## the gas-phase dissociative ionization e⁻ + CF3CH2I → CH2ICF2⁺ + F + 2 e⁻, parent molecule: 1,1,1-trifluoro-2-iodoethane
PBE0-D3(BJ)//ωB97X-D3(BJ) results
reaction threshold energy from thermochemistry at 0 K: 12.77 eV

## ion-pair production in the gas phase (e + C2H5I → C2H5⁺ + I⁻ + e), parent molecule: iodoethane
PBE0-D3(BJ)//ωB97X-D3(BJ) results
remark: not checked against measurements
reaction threshold energy from thermochemistry at 0 K: 7.52 eV

## gas-phase DEA reaction AsCl2(SH) + e⁻ → AsCl(SH)⁻ + Cl
PBE0-D3(BJ)//ωB97X-D3(BJ) results
remark: not checked against measurements
reaction threshold energy from thermochemistry at 0 K: 1.38 eV

## gas-phase dissociative electron attachment e⁻ + GaH3(NHMe2) → GaH2(NHMe2) + H⁻
PBE0-D3(BJ)//ωB97X-D3(BJ) results
remark: not checked against measurements
reaction threshold energy from thermochemistry at 0 K: 2.83 eV

## the gas-phase dissociative electron attachment e⁻ + GaMe2F → GaMeF⁻ + CH3
CCSD(T)//ωB97X-D3(BJ) results
remark: not checked against measurements
reaction threshold energy from thermochemistry at 0 K: 1.57 eV

## reaction Ta(SiCl3)Cl4(g) + e⁻ → TaCl4⁺(g) + SiCl3⁻(g) + e⁻
B2GP-PLYP-D3(BJ)//ωB97X-D3(BJ) results
remark: not checked against measurements
reaction threshold energy from thermochemistry at 0 K: 6.38 eV

## gas-phase ion-pair formation e⁻ + ScH(OMe)2 → ScH(OMe)⁺ + OCH3⁻ + e⁻
r2SCAN-D4//ωB97X-D3(BJ) results
remark: not checked against measurements
reaction threshold energy from thermochemistry at 0 K: 9.48 eV

## NH2⁺ + GeCl + 2e⁻ fragmentation channel of gas-phase GeCl(NH2) under electron impact
r2SCAN-D4//ωB97X-D3(BJ) results
remark: not checked against measurements
reaction threshold energy from thermochemistry at 0 K: 14.73 eV